{"formula": "wurtzite AlN with Sc on 33.3% of the cation sites", "case": "(0001) film at -3% biaxial strain, one quasi-random Al32Sc16N48 cell", "xc": "r²SCAN+rVV10", "remark": "not checked against measurements", "lattice constant a [Å]": 3.164, "lattice constant c [Å]": 5.167}
{"formula": "gas-phase reaction CH3NC(CH3)NCH2 → CH3CNCH3 + CH2N", "xc": "r²SCAN-D4//PBE0-D3(BJ)", "remark": "not checked against measurements", "reaction enthalpy at 298 K [kJ/mol]": 288.7}